low-density non-crystalline InGaZnO<sub>4</sub> (mass density 5.53 g/cm³), O atom (neighbours Zn at 1.95 Å (which has 3 O), Zn at 1.95 Å (4 O), In at 2.08 Å (5 O); 3.38 Å from the defect) at an O vacancy (charge 0; the missing O was bonded to 1 In, 1 Ga and 2 Zn; nearest metals In at 1.9 Å, Zn at 2.0 Å, Zn at 2.2 Å, Ga at 2.3 Å and Zn at 3.6 Å) by r²SCAN ΔSCF (remark: not checked against measurements; a learned potential made the glass) => XPS chemical shift ΔE<sub>b</sub> of the O 1s level relative to its mean in the defect-free film -0.88 eV